N_O-H complex near the amorphous Al2O3/bixbyite In2O3(001) interface, 0.1 Å deep in bixbyite-phase In2O3, relative to interface 1 / HSE (remark: one site in one model; the passivant doesn't stay bonded at the defect) / net spin polarization N↑ − N↓ in charge state +4 2 Bohr magnetons / largest atomic Hirshfeld spin population, on O, charge state +4 0.85 Bohr magnetons
near-interface oxygen vacancy in a-HfO2/a-Al2O3, 0.5 Å from interface 2 in a-Al2O3, coordinated by 2 Al and 1 Hf / HSE (remark: one site in one model) / net spin polarization N↑ − N↓ in charge state -2 0.00 Bohr magnetons / min. Al-Hf distance across vacancy (charge state -2) 3.09 angstrom
an O vacancy with added N near the interface of monoclinic HfO2(001) on amorphous SiO2, 0.2 Å into the monoclinic HfO2 from interface 1 / HSE (remark: one site in one model) / net spin polarization N↑ − N↓ in charge state +2 1 Bohr magnetons / shortest bond distance from the N atom, to a neighbouring O, charge state +2 1.36 angstrom / intrinsic atomic orbital charge, N atom, q = +2 -0.34 e / largest atomic Hirshfeld spin population, on N, charge state +2 0.64 Bohr magnetons
C_i near the SiO2/4H-SiC interface on the polar c-plane faces, 2.2 Å inside the a-SiO2 layer, measured from interface 2 with the C-face (000-1) of 4H-SiC, charge +2: bonded to 2 O + 1 Si, charge -2: bonded to 1 O + 2 Si / HSE (remark: one site in one model) / net spin polarization N↑ − N↓ in charge state 0 0.00 Bohr magnetons / shortest bond distance from the C atom, to a neighbouring O, charge state 0 1.209 angstrom / intrinsic atomic orbital charge, C atom, q = 0 -0.16 e
Si dangling bond (backed by two Ge and one O) with P in place of the Si near the interface of HfO2/SiO2 on Si0.75Ge0.25(001) strained to Si, depth 0.4 Å in Si0.75Ge0.25, interface 4 = lower (001) Si0.75Ge0.25 face meeting SiO2 / HSE (remark: one site in one model) / net spin polarization N↑ − N↓ in charge state 0 0.00 Bohr magnetons / shortest bond distance from the P atom, to a neighbouring O, charge state 0 1.628 angstrom / intrinsic atomic orbital charge, P atom, q = 0 0.41 e
sodium adatom on a single layer of InSe in vacuum, with no substrate / HSE (remark: a carrier spreads over the cell; such sites, shapes and spins missed their lab check) / total spin moment, charge state 0 1 Bohr magnetons / nearest-neighbour Na–Se distance in charge state 0 2.93 angstrom / vertical height of Na above the outermost atomic layer of the monolayer, charge state 0 1.78 angstrom / Bader partial charge on the Na atom, cell charge 0 0.88 e
Sb adatom on a freestanding 2H-MoTe2 monolayer / HSE (remark: the spin is unsure; such sites, shapes and spins missed their lab check) / total spin moment, charge state 0 1 Bohr magnetons
an O vacancy with added N near the interface of amorphous Al2O3 on amorphous In3GaZn2O8, 0.4 Å into the amorphous Al2O3 from interface 2 / HSE (remark: one site in one model) / net spin polarization N↑ − N↓ in charge state +4 1 Bohr magnetons / shortest bond distance from the N atom, to a neighbouring O, charge state +4 1.279 angstrom / intrinsic atomic orbital charge, N atom, q = +4 0.13 e / largest atomic Hirshfeld spin population, on N, charge state +4 0.52 Bohr magnetons
threefold-coordinated Si defect (bonded to three Si) to which F is added, near the interface of HfO2 on (001)-oriented Si, interface 2 (lower Si(001) face in contact with HfO2), 0.7 Å into the Si / HSE (remark: one site in one model; the passivant also bonds to other atoms) / net spin polarization N↑ − N↓ in charge state 0 0.00 Bohr magnetons / shortest bond distance from the F atom, to a neighbouring Si, charge state 0 1.717 angstrom / intrinsic atomic orbital charge, F atom, q = 0 -0.50 e
Sb on N's site in free-standing monolayer h-BN / HSE (remark: such sites, shapes and spins missed their lab check) / total spin moment, charge state -1 1 Bohr magnetons / nearest-neighbour Sb–B distance in charge state -1 2.25 angstrom / Bader partial charge on the Sb atom, cell charge -1 0.00 e
V_O + H near the interface of a-HfO2 on a-InGaZnO4, 5.7 angstroms inside the HfO2 (amorphous) from interface 1 / HSE (remark: one site in one model; the passivant doesn't stay bonded at the defect) / net spin polarization N↑ − N↓ in charge state +3 0.00 Bohr magnetons / shortest bond distance from the H atom, to a neighbouring O, charge state +3 0.973 angstrom / intrinsic atomic orbital charge, H atom, q = +3 0.38 e
single oxygen vacancy with 2 extra H near the amorphous SiO2/amorphous InGaZnO4 heterointerface (model 2), 0.4 angstroms inside the SiO2 (amorphous) from interface 1 / HSE (remark: one site in one model) / net spin polarization N↑ − N↓ in charge state +2 0.00 Bohr magnetons